First-principles data

Formula  Case  Theory  Remark  Result
low-density non-crystalline InGaZnO4 (mass density 5.24 g/cm³)  O atom (bonded to 2 In and 1 Zn; to 2 In, 1 Ga and 1 Zn without the defect; 2.17 Å from the defect) at interstitial H (charge +1; as a hydroxyl; nearest metals Zn at 2.5 Å, Zn at 2.5 Å, In at 2.8 Å, In at 2.8 Å and Ga at 2.9 Å)  r2SCAN  such values missed their lab check; a learned potential made the glass; includes a lasting rearrangement of the glass  ¹⁷O quadrupolar coupling constant C_Q 2.55 MHz; asymmetry ηQ of the quadrupole coupling tensor 0.81
amorphous In-Zn oxide (In:Zn = 1:3)  O atom (bonded to 4 In at 2.18 to 2.25 Å), defect-free, quenched sample 3  HSE06 on r²SCAN geometries  such values missed their lab check; a learned potential made the glass  ¹⁷O quadrupolar coupling constant C_Q -2.25 MHz
a-InGaZnO (In:Ga:Zn = 4:1:1)  O atom (bonded to 1 In, 1 Ga and 1 Zn; 3.31 Å from the defect) at an O vacancy (charge +2; the missing O was bonded to 3 In and 1 Ga; nearest metals Ga at 1.6 Å, In at 2.1 Å, In at 2.5 Å, In at 2.8 Å and In at 3.3 Å)  r2SCAN  such values missed their lab check; a learned potential made the glass  ¹⁷O quadrupolar coupling constant C_Q 3.75 MHz; asymmetry ηQ of the quadrupole coupling tensor 0.66
non-crystalline In-Zn oxide of metal composition In:Zn = 5:1  O atom (bonded to 3 In and 1 Zn; to 2 In and 1 Zn without the defect; 3.51 Å from the defect) at interstitial H (charge -1; as H on metal; nearest metals In at 1.9 Å, In at 2.3 Å, Zn at 2.6 Å, Zn at 2.9 Å and In at 3.2 Å)  HSE06 on r²SCAN geometries  such values missed their lab check; a learned potential made the glass; usually not the lowest form at this charge  ¹⁷O quadrupolar coupling constant C_Q -1.88 MHz
amorphous In-Ga-Zn oxide (In:Ga:Zn = 2:3:1)  O atom (neighbours Ga at 1.91 Å (which has 4 O), Zn at 2.08 Å (4 O), In at 2.25 Å (5 O), In at 2.31 Å (5 O); 2.26 Å from the defect) at an O vacancy (charge +2; the missing O was bonded to 1 In and 2 Ga; nearest metals In at 2.2 Å, Ga at 2.2 Å, Ga at 2.3 Å, In at 3.4 Å and Zn at 3.4 Å)  r2SCAN  such values missed their lab check; a learned potential made the glass  ¹⁷O quadrupolar coupling constant C_Q -2.95 MHz; asymmetry ηQ of the quadrupole coupling tensor 0.85
amorphous In-Ga-Zn oxide (In:Ga:Zn = 10:1:1)  O atom (bonded to 4 In at 2.17 to 2.36 Å), defect-free, quenched sample 4  LAK on r²SCAN geometries  such values missed their lab check; a learned potential made the glass  ¹⁷O quadrupolar coupling constant C_Q 2.30 MHz
a-InGaZnO (In:Ga:Zn = 4:2:3)  O atom (bonded to 1 In and 2 Zn; to 2 In and 2 Zn without the defect; 3.50 Å from the defect) at an O vacancy (charge 0; the missing O was bonded to 1 In, 1 Ga and 1 Zn; nearest metals In at 1.4 Å, Zn at 1.9 Å, Zn at 2.7 Å, Ga at 3.1 Å and In at 3.4 Å)  r2SCAN  such values missed their lab check; a learned potential made the glass  ¹⁷O quadrupolar coupling constant C_Q 2.92 MHz; asymmetry ηQ of the quadrupole coupling tensor 0.42
a-InGaZnO (In:Ga:Zn = 2:1:2)  O atom (bonded to 1 Ga and 3 Zn at 1.90 to 2.08 Å), quenched sample no. 1, free of defects  r2SCAN  such values missed their lab check; a learned potential made the glass  ¹⁷O quadrupolar coupling constant C_Q -2.51 MHz; asymmetry ηQ of the quadrupole coupling tensor 0.87
a-InGaZnO (In:Ga:Zn = 1:3:2)  O atom (bonded to 1 In, 1 Ga and 1 Zn at 1.80 to 2.02 Å), quenched sample no. 7, free of defects  r2SCAN  such values missed their lab check; a learned potential made the glass  ¹⁷O quadrupolar coupling constant C_Q 5.37 MHz; asymmetry ηQ of the quadrupole coupling tensor 0.11
non-crystalline In-Zn oxide of metal composition In:Zn = 1:1  O atom (bonded to 2 In and 2 Zn at 1.94 to 2.24 Å), quenched sample no. 1, free of defects  r²SCAN with semicore states  such values missed their lab check; a learned potential made the glass  ¹⁷O quadrupolar coupling constant C_Q 1.80 MHz
a-InGaZnO (In:Ga:Zn = 3:1:2)  O atom (bonded to 3 In; 3.53 Å from the defect) at an O vacancy (charge 0; the missing O was bonded to 1 In, 1 Ga and 2 Zn; nearest metals Ga at 1.8 Å, Zn at 1.9 Å, Zn at 2.4 Å, In at 2.5 Å and In at 3.4 Å)  HSE06 on r²SCAN geometries  such values missed their lab check; a learned potential made the glass  ¹⁷O quadrupolar coupling constant C_Q 4.96 MHz
a-InGaZnO (In:Ga:Zn = 2:1:1)  O atom (bonded to 2 In and 1 Ga; 3.15 Å from the defect) at interstitial H (charge +1; as a hydroxyl; nearest metals Zn at 2.5 Å, In at 2.6 Å, In at 2.7 Å, In at 2.9 Å and In at 3.2 Å)  HSE06 on r²SCAN geometries  such values missed their lab check; a learned potential made the glass  ¹⁷O quadrupolar coupling constant C_Q 4.68 MHz
a-InGaZnO (In:Ga:Zn = 3:1:1)  O atom (bonded to 3 In and 1 Zn; 1.73 Å from the defect) at interstitial H (charge -1; as a hydroxyl; nearest metals In at 2.5 Å, In at 2.6 Å, In at 2.7 Å, Zn at 2.8 Å and In at 2.8 Å)  r2SCAN  such values missed their lab check; a learned potential made the glass; metals trap two of the electrons, and in HSE06 such forms are almost never as stable as charge +1; includes a lasting rearrangement of the glass  ¹⁷O quadrupolar coupling constant C_Q -3.52 MHz; asymmetry ηQ of the quadrupole coupling tensor 0.65
a-InGaZnO (In:Ga:Zn = 2:2:1)  O atom (bonded to 2 In and 1 Zn; to 3 In and 1 Zn without the defect; 2.08 Å from the defect) at interstitial H (charge -1; as a hydroxyl; nearest metals Ga at 2.4 Å, In at 2.4 Å, Zn at 2.5 Å, Zn at 2.7 Å and In at 3.1 Å)  r2SCAN  such values missed their lab check; a learned potential made the glass; metals trap two of the electrons, and in HSE06 such forms are almost never as stable as charge +1; includes a lasting rearrangement of the glass  ¹⁷O quadrupolar coupling constant C_Q 3.88 MHz; asymmetry ηQ of the quadrupole coupling tensor 0.57
amorphous In-Ga-Zn oxide (In:Ga:Zn = 5:1:3)  O atom (bonded to 1 In and 3 Zn; 2.61 Å from the defect) at an O vacancy holding two H (charge 0; as two H on metals; the missing O was bonded to 3 In and 1 Zn; nearest metals In at 2.0 Å, In at 2.5 Å, Zn at 2.5 Å, In at 2.7 Å and In at 2.8 Å)  HSE06 on r²SCAN geometries  such values missed their lab check; a learned potential made the glass; includes a lasting rearrangement of the glass  ¹⁷O quadrupolar coupling constant C_Q -2.74 MHz